Calculated properties

With r2SCAN + spin-orbit coupling, we obtain for negative charge carriers (e⁻) in zinc perrhenate (P-3m1) (remark: The electrons are so heavy that they may hop rather than move in bands, which the calculation assumes) a Seebeck coefficient at 900 K and a carrier concentration of 1e+18 cm⁻³ of -852 uV/K, a Seebeck coefficient at 900 K and a carrier concentration of 1e+19 cm⁻³ of -654 uV/K, a Seebeck coefficient at 900 K and a carrier concentration of 1e+20 cm⁻³ of -455 uV/K and a Seebeck coefficient at 900 K and a carrier concentration of 1e+21 cm⁻³ of -257 uV/K. Calculations on negative charge carriers (e⁻) in BiMgO$_3$ (P2$_1$/c) with HSE06 + spin-orbit coupling yield a Seebeck coefficient at 900 K and a carrier concentration of 1e+18 cm⁻³ of -708 uV/K, a Seebeck coefficient at 900 K and a carrier concentration of 1e+19 cm⁻³ of -511 uV/K, a Seebeck coefficient at 900 K and a carrier concentration of 1e+20 cm⁻³ of -321 uV/K and a Seebeck coefficient at 900 K and a carrier concentration of 1e+21 cm⁻³ of -166 uV/K. Calculations on negative charge carriers (e⁻) in potassium yttrium diphosphate (Cmcm) with r2SCAN + spin-orbit coupling yield a Seebeck coefficient at 900 K and a carrier concentration of 1e+18 cm⁻³ of -552 uV/K, a Seebeck coefficient at 900 K and a carrier concentration of 1e+19 cm⁻³ of -356 uV/K and a Seebeck coefficient at 900 K and a carrier concentration of 1e+20 cm⁻³ of -170 uV/K. Calculations on valence-band holes in Sr$_2$AgCuO$_4$ (P4/mmm) with HSE06 + spin-orbit coupling yield a Seebeck coefficient at 900 K and a carrier concentration of 1e+18 cm⁻³ of 38 uV/K, a Seebeck coefficient at 900 K and a carrier concentration of 1e+19 cm⁻³ of 38 uV/K, a Seebeck coefficient at 900 K and a carrier concentration of 1e+20 cm⁻³ of 39 uV/K and a Seebeck coefficient at 900 K and a carrier concentration of 1e+21 cm⁻³ of 40 uV/K. Calculations on negative charge carriers (e⁻) in Cd$_4$ZnSe$_5$ (R3m) with HSE06 + spin-orbit coupling yield a Seebeck coefficient at 900 K and a carrier concentration of 1e+18 cm⁻³ of -368 uV/K, a Seebeck coefficient at 900 K and a carrier concentration of 1e+19 cm⁻³ of -184 uV/K and a Seebeck coefficient at 900 K and a carrier concentration of 1e+20 cm⁻³ of -61 uV/K. Calculations on valence-band holes in SnGeO$_4$ (I4$_1$md) with HSE06 + spin-orbit coupling yield a Seebeck coefficient at 900 K and a carrier concentration of 1e+18 cm⁻³ of 697 uV/K, a Seebeck coefficient at 900 K and a carrier concentration of 1e+19 cm⁻³ of 499 uV/K, a Seebeck coefficient at 900 K and a carrier concentration of 1e+20 cm⁻³ of 305 uV/K and a Seebeck coefficient at 900 K and a carrier concentration of 1e+21 cm⁻³ of 136 uV/K. With HSE06 + spin-orbit coupling, we obtain for negative charge carriers (e⁻) in BaAgScF$_6$ (P-31c) a Seebeck coefficient at 900 K and a carrier concentration of 1e+18 cm⁻³ of -576 uV/K, a Seebeck coefficient at 900 K and a carrier concentration of 1e+19 cm⁻³ of -379 uV/K and a Seebeck coefficient at 900 K and a carrier concentration of 1e+20 cm⁻³ of -190 uV/K. Calculations on holes in Sr2MgBiP (Cmc21) with HSE06 + spin-orbit coupling yield a Seebeck coefficient at 900 K and a carrier concentration of 1e+18 cm⁻³ of 516 uV/K, a Seebeck coefficient at 900 K and a carrier concentration of 1e+19 cm⁻³ of 335 uV/K, a Seebeck coefficient at 900 K and a carrier concentration of 1e+20 cm⁻³ of 174 uV/K and a Seebeck coefficient at 900 K and a carrier concentration of 1e+21 cm⁻³ of 71 uV/K. With HSE06 + spin-orbit coupling, we obtain for valence-band holes in monoclinic calcium pyroniobate (remark: The holes are so heavy that they may hop rather than move in bands, which the calculation assumes) a Seebeck coefficient at 900 K and a carrier concentration of 1e+18 cm⁻³ of 829 uV/K, a Seebeck coefficient at 900 K and a carrier concentration of 1e+19 cm⁻³ of 630 uV/K, a Seebeck coefficient at 900 K and a carrier concentration of 1e+20 cm⁻³ of 432 uV/K and a Seebeck coefficient at 900 K and a carrier concentration of 1e+21 cm⁻³ of 236 uV/K. Calculations on negative charge carriers (e⁻) in Ba$_2$Bi$_2$O$_2$Se$_3$ (C2/m) with HSE06 + spin-orbit coupling yield a Seebeck coefficient at 900 K and a carrier concentration of 1e+18 cm⁻³ of -658 uV/K, a Seebeck coefficient at 900 K and a carrier concentration of 1e+19 cm⁻³ of -460 uV/K, a Seebeck coefficient at 900 K and a carrier concentration of 1e+20 cm⁻³ of -262 uV/K and a Seebeck coefficient at 900 K and a carrier concentration of 1e+21 cm⁻³ of -63 uV/K. Calculations on valence-band holes in ReTeS (F-43m) with HSE06 + spin-orbit coupling yield a Seebeck coefficient at 900 K and a carrier concentration of 1e+18 cm⁻³ of 229 uV/K, a Seebeck coefficient at 900 K and a carrier concentration of 1e+19 cm⁻³ of 268 uV/K and a Seebeck coefficient at 900 K and a carrier concentration of 1e+20 cm⁻³ of 179 uV/K. With HSE06 + spin-orbit coupling, we obtain for negative charge carriers (e⁻) in LiMg$_2$RuH$_7$ (P6$_3$/mmc) a Seebeck coefficient at 900 K and a carrier concentration of 1e+18 cm⁻³ of -730 uV/K, a Seebeck coefficient at 900 K and a carrier concentration of 1e+19 cm⁻³ of -532 uV/K, a Seebeck coefficient at 900 K and a carrier concentration of 1e+20 cm⁻³ of -336 uV/K and a Seebeck coefficient at 900 K and a carrier concentration of 1e+21 cm⁻³ of -157 uV/K. Calculations on negative charge carriers (e⁻) in Mg$_2$CdZnSe$_4$ (I-42m) with r2SCAN + spin-orbit coupling yield a Seebeck coefficient at 900 K and a carrier concentration of 1e+18 cm⁻³ of -416 uV/K, a Seebeck coefficient at 900 K and a carrier concentration of 1e+19 cm⁻³ of -226 uV/K and a Seebeck coefficient at 900 K and a carrier concentration of 1e+20 cm⁻³ of -81 uV/K. With HSE06 + spin-orbit coupling, we obtain for valence-band holes in InAlS$_2$ (C2/c) a Seebeck coefficient at 900 K and a carrier concentration of 1e+18 cm⁻³ of 546 uV/K, a Seebeck coefficient at 900 K and a carrier concentration of 1e+19 cm⁻³ of 499 uV/K, a Seebeck coefficient at 900 K and a carrier concentration of 1e+20 cm⁻³ of 304 uV/K and a Seebeck coefficient at 900 K and a carrier concentration of 1e+21 cm⁻³ of 118 uV/K. With r2SCAN + spin-orbit coupling, we obtain for negative charge carriers (e⁻) in BaSnTeO$_6$ (P-31c) a Seebeck coefficient at 900 K and a carrier concentration of 1e+18 cm⁻³ of -543 uV/K, a Seebeck coefficient at 900 K and a carrier concentration of 1e+19 cm⁻³ of -347 uV/K and a Seebeck coefficient at 900 K and a carrier concentration of 1e+20 cm⁻³ of -165 uV/K. With HSE06 + spin-orbit coupling, we obtain for valence-band holes in BaCa$_2$MgSi$_2$O$_8$ (P-3m1) a Seebeck coefficient at 900 K and a carrier concentration of 1e+18 cm⁻³ of 834 uV/K, a Seebeck coefficient at 900 K and a carrier concentration of 1e+19 cm⁻³ of 636 uV/K, a Seebeck coefficient at 900 K and a carrier concentration of 1e+20 cm⁻³ of 439 uV/K and a Seebeck coefficient at 900 K and a carrier concentration of 1e+21 cm⁻³ of 248 uV/K. Calculations on electrons in orthorhombic AuITe2 (Pmma, #51) with HSE06 + spin-orbit coupling yield a Seebeck coefficient at 900 K and a carrier concentration of 1e+18 cm⁻³ of 18 uV/K, a Seebeck coefficient at 900 K and a carrier concentration of 1e+19 cm⁻³ of 16 uV/K, a Seebeck coefficient at 900 K and a carrier concentration of 1e+20 cm⁻³ of -5 uV/K and a Seebeck coefficient at 900 K and a carrier concentration of 1e+21 cm⁻³ of -82 uV/K. With r2SCAN + spin-orbit coupling, we obtain for valence-band holes in Ag$_6$Mo$_2$O$_7$ClF$_3$ (P3m1) a Seebeck coefficient at 900 K and a carrier concentration of 1e+18 cm⁻³ of 766 uV/K, a Seebeck coefficient at 900 K and a carrier concentration of 1e+19 cm⁻³ of 567 uV/K, a Seebeck coefficient at 900 K and a carrier concentration of 1e+20 cm⁻³ of 369 uV/K and a Seebeck coefficient at 900 K and a carrier concentration of 1e+21 cm⁻³ of 173 uV/K. With r2SCAN + spin-orbit coupling, we obtain for negative charge carriers (e⁻) in cadmium(II) selenide (P6$_3$mc) a Seebeck coefficient at 900 K and a carrier concentration of 1e+18 cm⁻³ of -353 uV/K and a Seebeck coefficient at 900 K and a carrier concentration of 1e+19 cm⁻³ of -173 uV/K. With HSE06 + spin-orbit coupling, we obtain for electrons in K2AgSb (Cmcm) a Seebeck coefficient at 900 K and a carrier concentration of 1e+18 cm⁻³ of -568 uV/K, a Seebeck coefficient at 900 K and a carrier concentration of 1e+19 cm⁻³ of -372 uV/K, a Seebeck coefficient at 900 K and a carrier concentration of 1e+20 cm⁻³ of -197 uV/K and a Seebeck coefficient at 900 K and a carrier concentration of 1e+21 cm⁻³ of -107 uV/K. With HSE06 + spin-orbit coupling, we obtain for negative charge carriers (e⁻) in PtP$_2$O$_6$ (Pmna) a Seebeck coefficient at 900 K and a carrier concentration of 1e+18 cm⁻³ of -794 uV/K, a Seebeck coefficient at 900 K and a carrier concentration of 1e+19 cm⁻³ of -596 uV/K, a Seebeck coefficient at 900 K and a carrier concentration of 1e+20 cm⁻³ of -397 uV/K and a Seebeck coefficient at 900 K and a carrier concentration of 1e+21 cm⁻³ of -198 uV/K. Calculations on valence-band holes in 6H-Ba$_3$SrTa$_2$O$_9$ with r2SCAN + spin-orbit coupling (remark: The holes are so heavy that they may hop rather than move in bands, which the calculation assumes) yield a Seebeck coefficient at 900 K and a carrier concentration of 1e+18 cm⁻³ of 858 uV/K, a Seebeck coefficient at 900 K and a carrier concentration of 1e+19 cm⁻³ of 660 uV/K, a Seebeck coefficient at 900 K and a carrier concentration of 1e+20 cm⁻³ of 461 uV/K and a Seebeck coefficient at 900 K and a carrier concentration of 1e+21 cm⁻³ of 261 uV/K. With HSE06 + spin-orbit coupling, we obtain for valence-band holes in caesium platinide (P6$_3$/mmc) (remark: The holes are so heavy that they may hop rather than move in bands, which the calculation assumes) a Seebeck coefficient at 900 K and a carrier concentration of 1e+18 cm⁻³ of 902 uV/K, a Seebeck coefficient at 900 K and a carrier concentration of 1e+19 cm⁻³ of 704 uV/K, a Seebeck coefficient at 900 K and a carrier concentration of 1e+20 cm⁻³ of 506 uV/K and a Seebeck coefficient at 900 K and a carrier concentration of 1e+21 cm⁻³ of 308 uV/K. Calculations on valence-band holes in AuSn$_2$As$_3$ (Cc) with r2SCAN + spin-orbit coupling (remark: The undoped crystal's own electrons and holes change the coefficient by 10 μV/K or more up to 10²⁰ per cm³ at 300 K, up to 10²⁰ at 600 K and up to 10²¹ at 900 K, and the second set's often at heavier doping and lower temperature too. Those values, of which some even have their sign reversed, hang on the overlap, and on giving electrons and holes the same relaxation time. r2SCAN can close a real gap. HSE06 gives these bands no gap) yield a Seebeck coefficient at 900 K and a carrier concentration of 1e+18 cm⁻³ of -36 uV/K, a Seebeck coefficient at 900 K and a carrier concentration of 1e+19 cm⁻³ of -34 uV/K, a Seebeck coefficient at 900 K and a carrier concentration of 1e+20 cm⁻³ of -20 uV/K and a Seebeck coefficient at 900 K and a carrier concentration of 1e+21 cm⁻³ of 59 uV/K.